Computed values

Crystal; Space group; System; Theory; Remark; Result
Cu (copper); Fm-3m; interstitial B paired with Co substituting for Cu, supercell, N_sites = 108; RPBE on rescaled r2SCAN geometries; "not checked against measurements; the lone B has another site of nearly the same energy; the functionals find different magnetic states"; binding energy (of the most stable configuration found, positive if they attract) 0.682 eV
Ir (iridium); Fm-3m; oxygen-sulfur complex with each atom occupying its own iridium vacancy in an off-centre position, 108-atom supercell, d(O–S) = 2.11 Å, site separation 2.72 Å, no common host neighbours, O coordinated by 2 Ir, S by 4 Ir; PBEsol on rescaled r2SCAN geometries; "the same calculation in r2SCAN missed its lab check on indium's pairs in Cu and Ag; may include binding to the vacancies beside the guests"; binding energy (positive if they attract) 0.935 eV
Mo (molybdenum); Im-3m; N_i–N_i defect pair, 108-site cell, d(N–N) = 3.68 Å, 1 host neighbor in common, CN(N–Mo) = 6 for each; RPBE on rescaled r2SCAN geometries; "not checked against measurements; the interaction reaches far, so further shells and periodic images may matter"; binding energy (positive if they attract) 0.294 eV
Ru; P63/mmc; Ni-O pair (Ni on Ru's site and interstitial O), 96-site supercell, 2.83 Å apart, sharing 3 host neighbours, O beside 4 Ru; r2SCAN meta-GGA; "not checked against measurements; may not be converged with the k-mesh"; binding energy (positive if they attract) -0.002 eV